First-principles data

amorphous SiO2 with 4.1 OH/nm², reaction O-H* + HfCp(NMe2)3 → O-Hf(C5H5)(NMe2)2* + HNMe2 (HfCp(NMe2)3 = (cyclopentadienyl)tris(dimethylamido)hafnium) at a full inhibitor layer of butyltrihydroxysilane (bound by Si(nBu)(OH)3 + H* → SiC4H11O2* + H2O; 2.8 per nm²), less one molecule per cell,, 1.45 nm² cell, gas at 10 Pa | transition-state theory on optB88-vdW//r2SCAN+rVV10 (remark: not checked against measurements; one patch of a glass that a learned potential made; the slab has a lower form; with estimated vibrations) | base-10 logarithm of the per-site net rate in s⁻¹ at 150 °C, assuming no competing reactions 4.1 | base-10 logarithm of the per-site net rate in s⁻¹ at 250 °C, assuming no competing reactions 4.1 | base-10 logarithm of the per-site net rate in s⁻¹ at 350 °C, assuming no competing reactions 4.0
*CH2CNCH + *O → *CH2CNC + *OH on Ir(111) | optB88-vdW//rev-vdW-DF2 (remark: not checked against measurements) | reaction energy for separately adsorbed reactants and products 0.52 eV
gaseous NiCp, name: (cyclopentadienyl)nickel | ωB97M-V//ωB97X-D3(BJ) | weight of Ni-centered 3d orbitals in the vertical-ionization hole orbital 64 % | weight of C-centered 2p orbitals in the vertical-ionization hole orbital 32 % | r_rms (ionized orbital, vertical ionization) 1.4 Å
A15 Zr3Au (Pm-3n, #223), r2SCAN structure | GGA-PBEsol | average Fermi velocity 3.67 ×10⁵ m/s
nitrogen-on-oxygen substitutional defect in amorphous indium-gallium-zinc oxide (In:Ga:Zn molar ratio of 5:1:3), at an O site originally bonded to Zn at 2.06 Å, In at 2.09 Å, In at 2.12 Å, In at 2.46 Å | HSE (remark: a learned potential made the glass; not checked against measurements, and a related check on crystals missed; one site in one model) | ε(+1/-1) − Ev 1.50 eV
clean TiN(100), etch step *Ti + *NH2 + HCl(g) → *Ti-Cl + NH3(g) (HCl turning NH2 into NH3; once the site has reacted with 2 HCl), 1.16 nm² cell | rev-vdW-DF2//r2SCAN+rVV10 (remark: not checked against measurements; a better way to the gas may need less; no saddle was found; the barrier from the intact adsorbed state is unknown) | overall barrier including desorption (largest rise from any state to a later one) 1.31 eV
CoCp2 adsorbed on bare monoclinic ZrO2(-111), coverage 0.75 per nm², intact | r2SCAN+rVV10 | E_def(surface) 0.14 eV | adsorbate deformation energy 0.03 eV | adsorbate-surface interaction energy relative to the deformed fragments -1.25 eV | nonlocal vdW term of the adsorption energy -0.51 eV
pair of neutral Si and Cu atoms in vacuum, lowest electronic state found, head-on collision, by centre-of-mass energy | scalar-relativistic CCSD(T) (remark: not checked against measurements) | distance of closest approach at 1 eV 1.634 Å | distance of closest approach at 3 eV 1.540 Å | distance of closest approach at 10 eV 1.352 Å | distance of closest approach at 30 eV 1.123 Å | distance of closest approach at 100 eV 0.880 Å | distance of closest approach at 300 eV 0.680 Å
quartz-type GeO2, oxygen-site nitrogen (N_{O}), charge 0, spin 1/2, about C1 symmetry, nucleus: O with 2 Ge at 1.74 to 1.75 Å, 2.98 Å from the atom with the most spin | r2SCAN on HSE06 geometries (remark: in a test radical the isotropic part was over 25% off the all-electron value) | isotropic ¹⁷O HFCC -0.86 MHz | b(¹⁷O) in A∥ = a + 2b -3.76 MHz
CuAu-ordered Ga0.5Al0.5As (P-4m2, #115), arsenic-site hydrogen (H_{As}), an ordered alloy | r²SCAN | nearest-neighbour H–Al distance, charge state 0 1.83 Å | off-centre displacement of the H atom at charge 0 1.33 Å | nearest-neighbour H–Al distance, charge state -2 1.62 Å | off-centre displacement of the H atom at charge -2 1.28 Å
polar orthorhombic (Pca21) Hf0.5Zr0.5O2 with Gd on 3.12% of the cation sites and Ta on 3.12% of the cation sites, stress-free, one quasi-random Hf15Zr15GdTaO64 cell, single domain, axis 1 the long one and 3 along the polarization as counted from fluorite | r²SCAN (remark: not checked against measurements) | stiffness matrix element C11 355 GPa | stiffness matrix element C22 397 GPa | stiffness matrix element C33 386 GPa | stiffness matrix element C23 128 GPa | stiffness matrix element C13 103 GPa | stiffness matrix element C12 137 GPa
diamond-cubic Ge (Fd-3m, #227), lithium substitutional (Li_{Ge}), charge -3, Li relaxed off the site, like an interstitial beside a vacancy, no free-carrier scattering, 1e20 defects/cm³ | r2SCAN + T-matrix and Boltzmann transport (remark: this method missed its lab check on dopants that give free carriers; rough, as its electronic state depends on the k-points; rough, as an atom is too loosely held to be harmonic; sensitive to a small gap between the defect's levels) | κph at 300 K for a 20 nm phonon-boundary scattering length 5.08 W m-1 K-1 | κph at 300 K for a 100 nm phonon-boundary scattering length 7.88 W m-1 K-1 | κph at 300 K for a 1000 nm phonon-boundary scattering length 11.5 W m-1 K-1
Nb (Im-3m, #229), pure edge ⟨100⟩ dislocation, Burgers vector ⟨100⟩, line along ⟨011⟩, glide plane (011), dipole array with cores 21 Å apart | GGA-PBEsol (remark: not checked against measurements) | core energy for a core radius of one Burgers vector 0.479 eV/Å | total dislocation energy per unit length, core plus elastic 1.239 eV/Å | pre-logarithmic factor of the dislocation elastic energy 0.253 eV/Å | volume change per unit length of dislocation 2.1 Å³/Å
O at the Σ9 symmetric tilt grain boundary with [1-10] tilt axis and (221) habit plane in fcc Rh, one solute atom per 0.87 nm² | RPBE (remark: the same calculation in r2SCAN missed its lab check) | E_seg at the most stable segregation site, relative to an interstitial site in bulk Rh (negative if bound) -0.96 eV
substrate-free brookite-type TiO2 film ((001) orientation, 6 cation layers), indexed on a 9.2 × 5.4 × 5.1 Å cell, with 1 × (O replaced by 2 F) on each face per 50 Å² cell | PBEsol on r2SCAN+rVV10 geometries (remark: not checked against measurements; these methods wrongly put other TiO2 phases below rutile) | energy relative to the bulk rutile (P42/mnm) phase and free HF and H2O at 0 K 79.4 meV per cation | bulk energy difference ΔE (parent crystal minus P42/mnm rutile) -41.9 meV per cation
pair of neutral Te and Re atoms in vacuum, lowest electronic state found, relative to the separate atoms | scalar-relativistic ωB97M-V (remark: not checked against measurements; lacks spin-orbit coupling, which matters here) | V(r = 1.8 Å) 8.091 eV | V(r = 2 Å) 1.359 eV | V(r = 2.2 Å) -1.142 eV | V(r = 2.4 Å) -1.956 eV
YAl3N4 (Cm, #8), yttrium-site lanthanum (La_{Y}), an ordered alloy | r2SCAN with HSE06 band edges + a polaron self-interaction correction (remark: less sure for a partly filled d or f shell; the host's gap may be too narrow) | ε(+1/0) − Ev 0.63 eV | Ec − ε(+1/0) 3.08 eV
pair of neutral Sb and I atoms in vacuum, lowest electronic state found, classical scattering by the repulsive part of the potential, by centre-of-mass energy | scalar-relativistic ωB97M-V (remark: not checked against measurements) | momentum-transfer cross section at 100 eV 6.00 Å² | momentum-transfer cross section at 300 eV 3.80 Å² | momentum-transfer cross section at 1000 eV 2.15 Å² | momentum-transfer cross section at 3000 eV 1.14 Å²
pair of neutral C and Sc atoms in vacuum, lowest electronic state found, head-on collision, by centre-of-mass energy | scalar-relativistic LDA (remark: not checked against measurements) | distance of closest approach at 1 eV 1.237 Å | distance of closest approach at 3 eV 1.183 Å | distance of closest approach at 10 eV 1.064 Å | distance of closest approach at 30 eV 0.908 Å | distance of closest approach at 100 eV 0.712 Å | distance of closest approach at 300 eV 0.520 Å
amorphous InGaZnO4 (cooled at 270 K/ps), O atom (bonded to 2 Ga and 1 Zn; 2.97 Å from the defect) at an O vacancy holding one H (charge +1; as H on metal; the missing O was bonded to 1 Ga and 3 Zn; nearest metals Ga at 1.8 Å, Zn at 2.1 Å, Zn at 2.3 Å, Zn at 2.8 Å and Zn at 2.9 Å) | r²SCAN (remark: such values missed their lab check; a learned potential made the glass) | ¹⁷O NMR quadrupolar coupling parameter C_Q 4.78 MHz | η (EFG) 0.58
monoclinic Ga2O3, oxygen-site carbon (C_{O}), threefold (two tetrahedral Ga neighbors) O site, charge +4, C relaxed off the site, like an interstitial beside a vacancy, no free-carrier scattering, 1e20 defects/cm³, 300 K, relaxation-time approximation | HSE06 (partly with r2SCAN force constants) + T-matrix and Boltzmann transport (remark: the same calculation in r2SCAN missed its lab check on dopants that give free carriers; the defect's scattering is probably a little low; rough, as an atom is too loosely held to be harmonic) | frequency up to which the spectral thermal conductivity integrates to 50% of κ_lat 2.3 THz | MFP below which phonons contribute 50% of the lattice thermal conductivity 19 nm
adlayer of atomic O on Si-terminated MnP-type RhSi(011) (axes b < a < c), 1.58 nm² cell | optB88-vdW//rev-vdW-DF2 (remark: not checked against measurements; the surface itself rearranges; lies above a mixture of thinner and denser layers in rev-vdW-DF2) | E_form per adsorbate (mean, 5.1 nm⁻², O2(g) reference) -2.48 eV | E_form per adsorbate (mean, 7.6 nm⁻², O2(g) reference) -2.70 eV
an O vacancy near the interface of amorphous Al2O3 on amorphous SiO2, 2.6 Å into the amorphous Al2O3 from interface 1, at a site bonded to 3 Al | TASK (remark: one site in one model; shallow levels aren't counted; a nearby site is lower; a lower state of another sort isn't counted; a lower structure may be missing) | lowest-formation-energy charge state with the Fermi level at the valence band edge of amorphous Al2O3 2 e | stable charge state with the Fermi level at the conduction band minimum of a-Al2O3 -2 e
Si(001) 2x1 (rest of the surface covered with H), reaction SnH2* → Sn* + H2(g) (elimination from an adsorbed fragment; the group's H leaves with one of its own H atoms) bridging neighbouring atoms of two dimers in one row (Si and Si), 2.36 nm² cell | HSE06-D3(BJ)//r2SCAN+rVV10 with a CCSD(T) cluster correction (remark: not checked against measurements) | activation energy Ea 1.72 eV | backward activation energy from the adsorbed product complex 1.24 eV
4H-SiC(0001) slab with every top-layer silicon atom terminated by one hydrogen atom, reaction Si-H* + MoO2Cl2 → Si-MoO2Cl* + HCl, 0.98 nm² cell, gas at 10 Pa | transition-state theory on ωB97M-V//r2SCAN+rVV10 (remark: r2SCAN+rVV10 missed its lab check on sticking probabilities; a lower path may exist; on the hexagonally stacked one of this polytype's two terraces; with estimated vibrations) | base-10 logarithm of the per-site net rate in s⁻¹ at 150 °C, assuming no competing reactions -30.3 | base-10 logarithm of the per-site net rate in s⁻¹ at 250 °C, assuming no competing reactions -24.7 | base-10 logarithm of the per-site net rate in s⁻¹ at 350 °C, assuming no competing reactions -20.8 | base-10 logarithm of the per-site net rate in s⁻¹ at 450 °C, assuming no competing reactions -18.0
Al3Sc (Pm-3m), interstitial H, another low site, H next to 3 Al and 1 Sc, 1.72 Å from the nearest ideal Al site | r²SCAN | Bader charge on H -1.13 e | QTAIM atomic basin volume of H 7.9 Å³
bond-breaking step BCl2* → BCl* + Cl* on boron-precovered ruthenium (0001), 23.6 B nm⁻², 1.02 nm² cell | harmonic transition-state theory on optB88-vdW//rev-vdW-DF2 (remark: the same calculation in rev-vdW-DF2 missed its lab check on clean surfaces' barriers; the surface itself rearranges; the layer has a lower arrangement that the search missed; the barrier may be too high, as the path starts above the reactants' lowest state; the layer rearranges into a lower form than its reference; the search may have missed a lower arrangement of the layer) | lg(k_rev/s⁻¹) at 300 °C, site-normalised, unit coverages 1.8
reaction TiCpCl* → TiCl* + (Cp)* on Si-terminated C54-TiSi2(111) | rev-vdW-DF2 (remark: the saddle is mainly another motion than the bond's breaking) | Ti-C separation at the saddle point for the dissociating bond 2.34 Å | magnitude of the TS imaginary frequency with the slab atoms held fixed 50 cm-1 | net atomic Bader charges summed over the adsorbate in the transition state 0.25 e | ΔE_ZPE‡ for the forward reaction -0.07 eV
Ca-Si co-doped h-BN-like AlN (8.33% Ca, 8.33% Si of cation sites), constrained to be planar, clamped to the wurtzite phase's (0001) plane at -3% biaxial strain, one quasi-random Al40Ca4Si4N48 cell | GGA-PBEsol (remark: not checked against measurements) | cell length a 3.054 Å | c lattice parameter 5.483 Å
initially unpassivated molybdenum (110) surface with fluorine adsorbed to an areal density of 3.6 atoms/nm², 0.84 nm² cell | r2SCAN+rVV10 (remark: from a provisional projection) | mean F-Mo ICOHP for added F bonded to 3 Mo -1.87 eV | ICOBI bond index of the F–Mo bonds, averaged over added F with Mo coordination number 3 0.20
pair of neutral N and Cr atoms in vacuum, lowest electronic state found, head-on collision, by centre-of-mass energy | scalar-relativistic MP2 (remark: not checked against measurements) | distance of closest approach at 1000 eV 0.3499 Å | distance of closest approach at 3000 eV 0.2165 Å
α-GaN, nitrogen vacancy complexed with gallium-site silicon (V_{N}–Si_{Ga}), net spin 1 μB at charge +3 and 0 μB at charge +2, in a metastable form at charge +2 | r²SCAN (remark: one charge is never the lowest (negative U); the pair isn't bound at some charges; one charge would lose its carrier to a band; from an extrapolated curve; such values missed their lab check) | relaxation energy in charge state +3, from the equilibrium geometry of charge state +2 0.76 eV | SHR in charge state +3, from the geometry of charge state +2 32